First-principles data

We ran r²SCAN on an O atom (bonded to 1 In, 1 Ga and 1 Zn; 2.56 Å from the defect) at an O vacancy (charge +2; the missing O was bonded to 2 Ga and 1 Zn; nearest metals Ga at 2.3 Å, Zn at 2.4 Å, Ga at 2.4 Å, Ga at 3.1 Å and In at 3.5 Å) in InGaZnO4 (amorphous) (remark: not checked against measurements; a learned potential made the glass; without the cell's charged background, about 0.2 eV higher per unit of positive charge; with the core hole its sign may differ) and found that its initial-state O 1s binding energy relative to the average for oxygen in the defect-free film is 0.24 eV and its initial-state O 1s core-level binding energy shift relative to the same atom in the defect-free structure is 0.38 eV.